Computed values

optB88-vdW//rev-vdW-DF2 predicts that the reaction Ta(N(CH3)2)5(g) + 2 SiH4(g) → TaSi2(s) + 5 HCN(g) + 9 H2(g) + 5 CH3(g) (remark: this method missed its lab check, putting depositions too far uphill) has a reaction energy (electronic) of 18.13 eV, a Gibbs free energy of reaction at 200 °C and 1 bar partial pressure of each gas of 4.85 eV, a Gibbs free energy of reaction at 300 °C and 1 bar partial pressure of each gas of 2.56 eV and a Gibbs free energy of reaction at 400 °C and 1 bar partial pressure of each gas of 0.24 eV.